At the GGA-PBEsol level, In2AlP2As [P3m1] shows a length of lattice vector a of 4.105 Å, a unit cell dimension c of 10.08 Å, a ρ of 4.442 g cm⁻³ and an average nearest-neighbour interatomic distance of 2.473 Å.

At the rev-vdW-DF2 level, WHfSe4 [P3m1] shows a length of lattice vector a of 3.544 Å, a unit cell dimension c of 12.52 Å, a ρ of 8.271 g cm⁻³ and an average nearest-neighbour interatomic distance of 2.613 Å.